[DFT (LDA)] Nb4AlGeC2 (space group P-6m2) (remark: doubtful: it includes the strain energy of another functional's geometry): E_f = -0.6 eV per atom